[PET-MAD-S 1.6 (machine-learned potential)] Pb₂Ag₂LaSr (P3̄m1, No. 164): elastic constant C44 = 22.40 GPa, Poisson's ratio (Hill average) = 0.274, longitudinal speed of sound in a polycrystal = 3.127 km/s, transverse speed of sound in a polycrystal = 1.746 km/s, elastic Debye temperature = 189.0 K